Calculated properties

crystal	symmetry	system	theory	result
L12 PdAu3	Pm-3m	-1.5% [001] uniaxial strain	EAM (force field)	strain energy 0.608 meV per atom; tension-positive uniaxial stress -0.778 GPa
InGa3Se4	P3m1	biaxial ε∥ = -1.5%, (0001) plane	SevenNet-l3i5+D3(BJ) (machine-learned potential)	strain energy 3.770 meV per atom; half-trace of the in-plane stress tensor (compression negative) -1.601 GPa
ScInB2O6	R-3	+2.4% uniaxial strain along [1-100], other dimensions held	PET-MAD-S 1.6 (machine-learned potential)	strain energy 5.794 meV per atom; tension-positive uniaxial stress 7.388 GPa
GeSi2	C2/m	biaxial ε∥ = -3%, (001) plane	Tersoff (force field)	strain energy 25.12 meV per atom; half-trace of the in-plane stress tensor (compression negative) -6.632 GPa
Co2Ni2SiGe	Pm	-0.75% [001] uniaxial strain	PET-OMat-S (machine-learned potential)	strain energy 0.423 meV per atom; tension-positive uniaxial stress -1.610 GPa
Zn2SSe	P3m1	biaxial ε∥ = +1%, (0001) plane	DFT (r2SCAN)	strain energy 1.869 meV per atom; half-trace of the in-plane stress tensor (compression negative) 1.368 GPa
TaNb3N4	Pmm2	+3% biaxial strain in the (001) plane	PET-OMat-S (machine-learned potential)	strain energy 42.19 meV per atom; half-trace of the in-plane stress tensor (compression negative) 19.21 GPa
α-quartz SiO2	P3121	+1% biaxial strain in the (11-20) plane	DFT (PBE)	strain energy 0.622 meV per atom; half-trace of the in-plane stress tensor (compression negative) 1.032 GPa